Computed values

the gas-phase abstraction reaction of SiHCl₃ with SiH₃ to give SiHCl₂ and SiH₃Cl was studied in r2SCAN-D4//ωB97X-D3(BJ), where its H(products) − H(reactants) at 298 K equals 6.3 kJ mol⁻¹.
Within PBE0-D3(BJ)//ωB97X-D3(BJ), the gas-phase ligand-exchange reaction ZrF₄ + Zn(C₂H₅)₂ → Zr(C₂H₅)F₃ + Zn(C₂H₅)F (remark: not checked against measurements) is found to have a H(products) − H(reactants) at 298 K of 99.7 kJ mol⁻¹.
the gas-phase reaction MoCp(allyl)(CO)2 + NH3 → Mo(allyl)(NH2)(CO)2 + CpH was studied in PBE0-D3(BJ) (remark: not checked against measurements), where its molar enthalpy of reaction, Δ_rH_m, at 298 K equals 197.1 kJ mol⁻¹ and its entropy change of the reaction at 298 K and 1 bar equals 42 J/(mol K).
Within r2SCAN-D4//PBE0-D3(BJ), the gas-phase reaction MoCl4(thf)2 + NH3 → MoCl3(NH2)(thf)2 + HCl (thf: tetrahydrofuran) (remark: not checked against measurements) is found to have a molar enthalpy of reaction, Δ_rH_m, at 298 K of 35.0 kJ mol⁻¹.
the abstraction reaction ReF₆ + H → ReF₅ + HF in the gas phase was studied in r2SCAN-D4//ωB97X-D3(BJ) (remark: the same calculation in ωB97M-V missed its lab check on transition metals' reaction enthalpies; strong spin-orbit coupling is left out), where its H(products) − H(reactants) at 298 K equals -137.6 kJ mol⁻¹.
Within PW6B95-D3(BJ)//ωB97X-D3(BJ), the gas-phase ligand exchange Pt(MeCp)(CH3)3 + Al(CH3)3 → Pt(CH3)4 + Al(MeCp)(CH3)2 (remark: not checked against measurements) is found to have a H(products) − H(reactants) at 298 K of 122.6 kJ mol⁻¹.
the gas-phase reaction ZnH(iPr) → ZnH2 + propene was studied in r2SCAN-D4//PBE0-D3(BJ) (remark: not checked against measurements), where its molar enthalpy of reaction, Δ_rH_m, at 298 K equals 86.9 kJ mol⁻¹.
the gas-phase reaction Al(N(CH3)2)2(CH3O) → Al(N(CH3)2)(CH3N)(CH3O) + CH3 was studied in ωB97M-V//PBE0-D3(BJ) (remark: not checked against measurements), where its 298 K enthalpy of reaction equals 362.8 kJ mol⁻¹.
the gas-phase reaction Ru(tmm)(CO)3 → Ru(tmm)(CO)2 + CO (tmm: trimethylenemethane) was studied in ωB97M(2)//PBE0-D3(BJ) (remark: the same calculation in ωB97M-V missed its lab check), where its 298 K enthalpy of reaction equals 192.5 kJ mol⁻¹.
the gas-phase abstraction MoH2Cp2 + Cl → MoHCp2 + HCl was studied in PBE0-D3(BJ)//ωB97X-D3(BJ) (remark: the same calculation in ωB97M-V missed its lab check on transition metals' reaction enthalpies), where its H(products) − H(reactants) at 298 K equals -151.5 kJ mol⁻¹.
Within ωB97M-V//ωB97X-D3(BJ), the gas-phase reaction Si(OCH3)3(CH2CH2CH3) + SiF(OH)(OSiH3)2 → Si(OCH3)2(CH2CH2CH3)(OSiF(OSiH3)2) + CH3OH (second reactant: a molecular model of a silanol beside a fluoride; surface modeled: silica) (remark: not checked against measurements) is found to have a H(products) − H(reactants) at 298 K of -38.0 kJ mol⁻¹, a free enthalpy of reaction Δ_rG at 100 °C and 1 bar of -17.1 kJ mol⁻¹, a free enthalpy of reaction Δ_rG at 200 °C and 1 bar of -11.9 kJ mol⁻¹, a free enthalpy of reaction Δ_rG at 300 °C and 1 bar of -6.8 kJ mol⁻¹ and a free enthalpy of reaction Δ_rG at 400 °C and 1 bar of -1.7 kJ mol⁻¹.
the gas-phase reaction SiBr2 → SiBr + Br was studied in optB88-vdW//PBE0-D3(BJ), where its 298 K enthalpy of reaction equals 358.9 kJ mol⁻¹.